According to DD-r2SCAN, Ag on Hf's site in monoclinic HfO2 in P21/c (net spin 0 μB at charge -1 and 1 μB at charge -2) (remark: the host also self-traps holes; such values missed their lab check) has a luminescence band width at 0 K for capture of a hole by the defect with charge -2 of 0.49 eV.
According to DD-r2SCAN, a vacancy of Ga in beta-Ga2O3 in C2/m (on the Ga site with 4 O neighbours at a mean 1.84 Å, net spin 2 μB at charge -1 and 1 μB at charge -2, in a metastable form at charge -2) (remark: one charge is never the lowest (negative U); the host also self-traps holes; such values missed their lab check) has a luminescence band width at 0 K for capture of a hole by the defect with charge -2 of 0.58 eV.
According to r2SCAN meta-GGA, a lattice vacancy complexed with substitutional gallium in Si (elemental silicon) (total magnetic moment 1 μB for q = 0 and 2 μB for q = -1) (remark: the spin is unsure; such values missed their lab check) has a full width at half maximum of the emission band at 0 K for electron capture at charge 0 of 0.11 eV.
At the r2SCAN meta-GGA level, osmium on the silicon site in beta-trisilicon tetranitride (total magnetic moment 0 μB for q = 0 and 1 μB for q = -1) (remark: such values missed their lab check) shows a luminescence band width at 0 K for capture of a hole by the defect with charge -1 of 0.51 eV.
At the HSE06 hybrid DFT level, osmium on the zirconium site in m-zirconium(IV) oxide (net magnetization 1 μB (q = -3), 0 μB (q = -4), metastable geometry for q = -3) (remark: one charge is never the lowest (negative U); the host also self-traps holes; such values missed their lab check) shows a luminescence band width at 0 K for capture of a hole by the defect with charge -4 of 0.51 eV.
According to HISS, interstitial Ir in 4H-SiC in P63mc (net spin 1 μB at charge +2 and 0 μB at charge +1, in a metastable form at charge +1) (remark: one charge is never the lowest (negative U); a lower electronic state was found; such values missed their lab check) has a full width at half maximum of the emission band at 0 K for electron capture at charge +2 of 0.33 eV and a luminescence band width at 0 K for capture of a hole by the defect with charge +1 of 0.38 eV.
At the HSE06 hybrid DFT level, an oxygen vacancy defect complexed with arsenic on the silicon site in low quartz (silicon(IV) oxide) (net magnetization 1 μB (q = +2), 0 μB (q = +1), metastable geometry for q = +1) (remark: it has rearranged away from the named sites; an unsure charge correction; such values missed their lab check) shows a full width at half maximum of the emission band at 0 K for electron capture at charge +2 of 0.66 eV.
At the DD-r2SCAN level, phosphorus on the oxygen site in InGaZnO4 (indium gallium zinc oxide) in No. 10 (ordered cations, at the O site with nearest neighbours 2 Ga + 2 Zn (d_avg = 2.03 Å), spin moment 1 μB in the +2 charge state and 0 μB in the +1 charge state) (remark: one charge is never the lowest (negative U); such values missed their lab check) shows a full width at half maximum of the emission band at 0 K for electron capture at charge +2 of 0.47 eV and a luminescence band width at 0 K for capture of a hole by the defect with charge +1 of 0.43 eV.
According to r2SCAN meta-GGA, W on Hf's site in HfZrO4 in Pc (net spin 2 μB at charge -2 and 1 μB at charge -3) (remark: one charge is never the lowest (negative U); the host also self-traps holes; such values missed their lab check) has a luminescence band width at 0 K for capture of a hole by the defect with charge -3 of 0.40 eV.
At the HSE06 hybrid DFT level, rhenium on the silicon site in zinc-blende Si0.5Ge0.5 (ordered compound, not a random alloy, M_tot(q = +1) = 2 μB, M_tot(q = 0) = 1 μB) (remark: such values missed their lab check) shows a full width at half maximum of the emission band at 0 K for electron capture at charge +1 of 0.09 eV.
At the DD-r2SCAN level, calcium on the aluminum site in sapphire (aluminum(III) oxide) (total magnetic moment 2 μB for q = +1 and 1 μB for q = 0) (remark: such values missed their lab check) shows a full width at half maximum of the emission band at 0 K for electron capture at charge +1 of 0.87 eV.
According to DD-r2SCAN, tungsten on the gallium site in GaN (gallium mononitride) (total magnetic moment 0 μB for q = +3 and 1 μB for q = +2) (remark: such values missed their lab check) has a full width at half maximum of the emission band at 0 K for electron capture at charge +3 of 0.44 eV and a luminescence band width at 0 K for capture of a hole by the defect with charge +2 of 0.46 eV.
According to HISS, a nitrogen vacancy defect in sinoite (disilicon dinitride oxide) (total magnetic moment 0 μB for q = +1 and 1 μB for q = 0) (remark: the same atoms are lower as another defect; such values missed their lab check) has a full width at half maximum of the emission band at 0 K for electron capture at charge +1 of 0.61 eV and a luminescence band width at 0 K for capture of a hole by the defect with charge 0 of 0.60 eV.
At the DD-r2SCAN level, a nitrogen vacancy defect in AlN (aluminium nitride) (total magnetic moment 0 μB for q = -1 and 1 μB for q = -2) (remark: the spin is unsure; a lower electronic state was found; such values missed their lab check) shows a luminescence band width at 0 K for capture of a hole by the defect with charge -2 of 0.42 eV.